{"compound": "monoclinic Au1 Cs1 Se3", "space_group": "C2/c", "system": "(100) surface plane, 9.1 Å slab", "method": "DFT-PBEsol", "surface energy [J/m²]": 0.2}
{"compound": "tetragonal Nb1 V4 W5", "space_group": "P4/mmm", "system": "(110) surface plane, 6.5 Å slab", "method": "DFT-PBEsol", "surface energy [J/m²]": 3.2}
{"compound": "hexagonal Ga3 Ni1 Ru2 Zr3", "space_group": "P6̄2m", "system": "(101̄0) surface plane, 18.4 Å slab", "method": "PET-OMat-S (machine-learned potential)", "surface energy [J/m²]": 1.8}
{"compound": "orthorhombic Hg4 Pb1 Se5", "space_group": "Imm2", "system": "(100) surface plane, 8.8 Å slab", "method": "PET-MAD-S 1.6 (machine-learned potential)", "surface energy [J/m²]": 0.2}
{"compound": "monoclinic Pd5 Zn6", "space_group": "C2/m", "system": "(110) surface plane, 10.5 Å slab", "method": "DFT (r2SCAN)", "surface energy [J/m²]": 1.3}
{"compound": "orthorhombic iridium tetrafluoride", "space_group": "Fdd2", "system": "(100) surface plane, 11.7 Å slab", "method": "hybrid DFT (HSE06)", "remark": "doubtful: it includes the strain energy of another functional's geometry", "surface energy [J/m²]": 0.7}
{"compound": "GeSiC", "space_group": "I41md", "system": "(110) surface, 5.9 Å film", "method": "DFT (r2SCAN)", "surface energy [J/m²]": 1.9}
{"compound": "ZrTaIr2", "space_group": "P4/mmm", "system": "(110) surface, 4.2 Å film", "method": "HSE12s", "remark": "doubtful: it includes the strain energy of another functional's geometry", "surface energy [J/m²]": 2.4}
{"compound": "orthorhombic Al1 Au2", "space_group": "Cmc2₁", "system": "(010) surface plane, 8.9 Å slab", "method": "PET-OMat-S (machine-learned potential)", "surface energy [J/m²]": 1.0}
{"compound": "monoclinic As1 Li1 S1 Se1", "space_group": "Cm", "system": "(010) surface plane, 10.6 Å slab", "method": "DFT (r2SCAN)", "surface energy [J/m²]": 0.1}
{"compound": "tetragonal Cu1 Sc5 Zn4", "space_group": "P4/mmm", "system": "(110) surface plane, 9.3 Å slab", "method": "DFT (r2SCAN)", "surface energy [J/m²]": 1.4}
{"compound": "monoclinic Ba2 Pd1 Pt1", "space_group": "P2₁/m", "system": "(010) surface plane, 6.9 Å slab", "method": "LAK", "remark": "doubtful: it includes the strain energy of another functional's geometry", "surface energy [J/m²]": 0.5}
{"compound": "tetragonal Ca1 Ge6 Mn4", "space_group": "I4̄2m", "system": "(001) surface plane, 4.4 Å slab", "method": "HSEsol", "remark": "doubtful: it includes the strain energy of another functional's geometry", "surface energy [J/m²]": 0.9}
{"compound": "cubic Bi1 Cs1 Na2", "space_group": "Fm3̄m", "system": "(110) surface plane, 8.6 Å slab", "method": "DFT-PBEsol", "surface energy [J/m²]": 0.3}
{"compound": "tetragonal Ag4 Rh1 Sc5", "space_group": "P4/mmm", "system": "(101) surface plane, 6.5 Å slab", "method": "hybrid DFT (HSE06)", "remark": "doubtful: it includes the strain energy of another functional's geometry", "surface energy [J/m²]": 1.4}
{"compound": "trigonal Cd2 Hg1 S1 Se2", "space_group": "P3m1", "system": "(112̄0) surface plane, 10.6 Å slab", "method": "DFT (LDA)", "surface energy [J/m²]": 0.4}